First-principles data

Within DFT-HSE06, Ba2ZnSnSe5 (Cmc21) is found to have a calculated energy band gap of 0.70 eV.
Cr5O12 (Pbcn) was studied in r2SCAN+U, where its B/G ratio equals 1.35, its longitudinal wave velocity equals 6.04 km s⁻¹, its sound velocity vT (shear mode) equals 3.69 km s⁻¹, its Debye-averaged speed of sound equals 4.07 km s⁻¹, its TD equals 531 K and its minimum phonon thermal conductivity equals 1.4 W/m-K.
Within DFT-r2SCAN, FeRh4In3 (P4/mmm) is found to have a minimum iron–rhodium bond distance d_min of 2.61 Å and a minimum rhodium–indium bond distance d_min of 2.76 Å.
Zn3BeTe4 (I-42m) was studied in r2SCAN+rVV10, where its energy spacing of the two uppermost valence bands equals 0.00 eV.
Within DFT-r2SCAN, Sc6CuAu5 (Cmmm) is found to have an electronic density of states N(EF) with SO coupling of 0.66 per eV per atom.
LaNiPt3B (P6/mmm) was studied in DFT-r2SCAN, where its electronic density of states N(EF) with SO coupling equals 0.39 per eV per atom and its atomization energy per atom with SOC equals 5.75 eV atom⁻¹.
Within DFT-r2SCAN, FeCo5 (C2/m) is found to have a shortest Co–Co distance of 2.42 Å and a minimum iron–cobalt bond distance d_min of 2.43 Å.
Within DFT-r2SCAN, ScAgAu3 (Cm) is found to have an electronic density of states N(EF) with SO coupling of 0.29 per eV per atom.
Within r2SCAN+rVV10, Ag2ScTe3 (P21/m) is found to have an electronic density of states N(EF) with SO coupling of 0.37 per eV per atom.
Ba2CoIr (R3m) was studied in r2SCAN+rVV10, where its density of states at the Fermi energy equals 0.48 per eV per atom.
Cu5AuGe (Cmmm) was studied in DFT-r2SCAN, where its number of electrons in occupied 4p states per Ge atom equals 3.3 and its centre of gravity of the occupied Ge 4p states with respect to the Fermi energy equals -3.82 eV.
Within r2SCAN+U, AgNi2O4 (R-3m) is found to have a μ0M of 0.15 T and a DOS spin polarization at EF of 100 %.